DFT results

p(2×2)-O/Ir(111) (0.25 ML, fcc hollow), surface Ir atom (bonded to H, O and 9 Ir, and to B of the adsorbate; 1.0 Å below the adsorbate-free surface's top heavy atom; one of 2 alike) beside intact adsorbed BH3, at a coverage of 0.98/nm² / r²SCAN+rVV10 (remark: at best metastable, as a reacted form is lower) / d_Ir-H: 1.68 Å / d_Ir-O: 2.06 Å / length of the shortest iridium–iridium bond: 2.64 Å / d_max(Ir–Ir): 2.87 Å / Ir(surface)-B(adsorbate) bond distance: 2.24 Å